Crystal & Space group & Case & experiment & Theory & Remark & Ionization potential [eV] \\
\hline
PbSe & Cmcm & sheet, 1 layer & - & HSE06@PBE & - & 4.76 \\
Bi2Sb4Te5Se4 & - & sheet & - & PBEsol & doubtful & 5.23 \\
PdPtCl4 & - & sheet & - & LDA & doubtful & 6.50 \\
sinoite (Si2N2O) & - & (010) surface plane, 8.3 Å film & - & r²SCAN & - & 6.81 \\
low quartz (SiO2) & - & (0001) surface plane, 5.4 Å film & SiO2 (amorphous): ionisation energy = 9.4 eV & HSE06@PBE & - & 9.65 \\
anatase HfO2 (001) surface & I41/amd, no. 141 & 13.1 Å film & - & HSE06@PBE & - & 7.14 \\
HgTe & - & (110)-cut slab, about 7 Å thick, with Se for the outermost Te & - & LDA & - & 5.60 \\
chalcopyrite ZnSiP2 (110) surface & I-42d, no. 122 & 5.7 Å film & - & LDA & - & 5.63 \\
BiSbSe3 & R3m, no. 160 & nanosheet, 1 layer & - & r2SCAN+rVV10 & doubtful & 5.92 \\
MoWTe4 & C2/m & sheet, 1 layer & - & rev-vdW-DF2 & - & 5.00 \\
BN & P-6m2, no. 187 & nanosheet, 2 layers & - & rev-vdW-DF2 & doubtful & 6.04 \\
GeSb2SeTe3 & R3m, no. 160 & nanosheet, 1 layer & - & LDA & doubtful & 5.30 \\
InGaSSe & R3m, no. 160 & nanosheet, 1 layer & - & PBE0@PBE & - & 6.72 \\
wurtzite AlP (10-10) surface & - & 6.7 Å film & - & r²SCAN & - & 6.01 \\
corundum-type In2O3 (0001) surface & - & 7.2 Å film & In2O3 (Ia-3): ionisation energy = 8.15 eV & PBEsol & - & 6.81 \\
Ga2AlAs3 (010) surface & Imm2, no. 44 & 18.1 Å film & - & PBEsol & - & 5.10 \\